Simulation summary

Compound & Space group & System & Theory & Remark & Energy of formation [eV/atom] & experiment \\
\hline
SrZrO₃ & C2/c, monoclinic & - & optB86b-vdW & doubtful: it includes the strain energy of another functional's geometry & -3.4 & SrZrO3 (Pnma): formation enthalpy -1767.3 kJ/mol (298 K) \\
Ni8SiGe7 & R3 & - & DFT-LDA & doubtful: it includes the strain energy of another functional's geometry & -0.2 & - \\
CoTeBr & C2/m, monoclinic & free-standing 2D crystal, 1 layer & DFT-LDA & doubtful: it includes the strain energy of another functional's geometry & -0.3 & - \\
NbNi2Al5 & I4/mmm & - & HSE06 hybrid DFT & doubtful: it includes the strain energy of another functional's geometry & -0.6 & - \\
CaSrZnBi2 & Cmc21 & - & r2SCAN meta-GGA & - & -0.8 & - \\
ordered CaCu₄Sb₀.₅As₁.₅ & Amm2, orthorhombic & - & PET-OMat-S (machine-learned potential) & - & -0.3 & - \\
Y₄Co₂NiGa & Pmm2, orthorhombic & - & WC & doubtful: it includes the strain energy of another functional's geometry & -0.3 & - \\
Hf₄Ti₄Ni₃Pd & Pm, monoclinic & - & vdW-DF-cx & doubtful: it includes the strain energy of another functional's geometry & -0.3 & - \\
Y₂CuGa & Fm-3m, cubic & - & optB88-vdW & doubtful: it includes the strain energy of another functional's geometry & -0.5 & - \\
Zr3Pd4Sb2As2 & I-42m & - & r2SCAN meta-GGA & - & -0.8 & - \\
RbNaCdO₂ & C2/c, monoclinic & - & DFT-LDA & doubtful: it includes the strain energy of another functional's geometry & -1.3 & - \\
ordered Zr₀.₅Ti₀.₅GeO₄ & I-4, tetragonal & - & MACE-MPA-0 (machine-learned potential) & - & -2.5 & - \\
Ti₂TaWCo₈Ni₄ & Fmm2, orthorhombic & - & DFT (PBEsol) & - & -0.3 & - \\
Ba4Rh2AuZn & P-6m2 & - & r2SCAN+rVV10 & - & -0.3 & - \\
Sn₃Se₄ & R-3m, rhombohedral & - & r2SCAN+rVV10 & - & -0.4 & - \\
LiUFe4P4 & Cmmm & - & HSE06 hybrid DFT & doubtful: it includes the strain energy of another functional's geometry & -0.3 & - \\
ordered Hf₀.₂Zr₀.₈N & I4/mmm, tetragonal & - & r2SCAN meta-GGA & - & -2.0 & - \\
Ga3NAsSb & Cm & - & r2SCAN meta-GGA & - & -0.2 & - \\
ZrSnS₂Se₂ & Cm, monoclinic & free-standing 2D crystal, 1 layer & DFT-LDA & doubtful: it includes the strain energy of another functional's geometry & -0.8 & - \\
Ir₄SbAs₃S₄ & R3, rhombohedral & - & HSE06 hybrid DFT & - & -0.7 & - \\
MnRu₅Ga₄ & P4/mmm, tetragonal & - & DFT (PBEsol) & - & -0.3 & - \\
ordered Al₀.₅Ga₀.₅N & P3m1, trigonal & - & DFT (PBEsol) & - & -1.1 & - \\
CaNi₄Sn₆ & I-42m, tetragonal & - & GAM & doubtful: it includes the strain energy of another functional's geometry & -0.2 & - \\
ordered Cs₂PdTe₀.₅Se₁.₅ & Pm, monoclinic & - & HSE06 hybrid DFT & - & -1.0 & - \\